Simulation summary

We ran r2SCAN on NaMn3Ir2As [P4/nmm] and found that its shear modulus is 61 GPa and its Young's modulus is 147 GPa.